DFT results

HSEsol run on BaGa in P63/mmc, (11-20) surface, 14.0 Å film finished: work function = 2.7 eV
r2SCAN meta-GGA run on NbPt2, (110) film, about 10 Å thick finished: work function = 4.9 eV
DFT-LDA run on LaPd2GeSb in No. 129, (110) slab, 8.9 Å film finished: work function = 4.3 eV
optPBE-vdW run on BaPt4Si4 in No. 87, (100) slab, 4.2 Å film finished: work function = 4.7 eV
DFT (PBEsol) run on SrY2Ni4Ga2 in No. 12, (010) slab, 4.1 Å film finished: work function = 2.7 eV
HSE06 hybrid DFT run on Bi3PS3 in No. 11, (010) slab, 6.1 Å film finished: work function = 4.8 eV
r2SCAN meta-GGA run on Sc5ZrIn4 in No. 123, (101) slab, 9.7 Å film finished: work function = 3.5 eV
DFT (PBEsol) run on CsNaSb in I4/mmm, (100) surface, 10.9 Å film finished: work function = 2.5 eV
DFT-LDA run on IrCuB in No. 43, (100) slab, 8.6 Å film finished: work function = 5.1 eV
HSE06 hybrid DFT run on Zr2Pt2Ga in No. 15, (100) slab, 4.4 Å film finished: work function = 3.5 eV
MGGAC run on RuIr4 in No. 87, (100) slab, 9.0 Å film finished: work function = 5.1 eV
r2SCAN+SOC run on Ca2PtPd in No. 225, (110) slab, 9.7 Å film finished: work function = 3.0 eV
DFT-LDA run on VMoMnFeAl in R3m, (11-20) surface, 4.1 Å film finished: work function = 4.9 eV
DFT (PBEsol) run on K2VBr6 in C2/m, (110) surface, 11.7 Å film finished: work function = 5.5 eV
PBEsol+SOC run on UPS in No. 129, (100) slab, 9.3 Å film (remark: doubtful) finished: work function = 3.7 eV
BLYP run on La2AgCu in No. 31, (100) slab, 9.4 Å film finished: work function = 2.2 eV